DFT results

Q: What does RPBE//rev-vdW-DF2 give for single-atom O adsorbate on the Ru(10-15) facet (remark: the same calculation in rev-vdW-DF2 missed its lab check)?
A: The formation energy relative to H2O(g) and H2(g) is -0.46 eV.

Q: What does optB88-vdW//rev-vdW-DF2 give for H2* on Mo(110) with C5H5 preadsorbed at 2.3 nm⁻² (slab area 1.75 × 10⁻¹⁴ cm² per cell) (remark: the same calculation in rev-vdW-DF2 missed its lab check on clean surfaces; an adsorbed state may be short-lived)?
A: The Ead (negative = bound) is -0.43 eV.